Computed values

monoclinic Cl₄MgZn (C2/m), biaxially strained by -0.8% in the (100) plane; PBEsol+D3; mean electron effective mass 0.41 m_e
rhombohedral Bi₂FeO₆Sc (R3); RPBE (remark: doubtful: it includes the strain energy of another functional's geometry); formation energy -1.64 eV/atom
rhombohedral In₆O₁₂W (R3̄), biaxially strained by +3% in the (0001) plane; DFT-PBEsol; calculated band gap 1.86 eV
MgCl2, sheet, on the lattice of MgBr2; AM05; lowest optical phonon at the zone centre (negative if imaginary) 146.1 cm⁻¹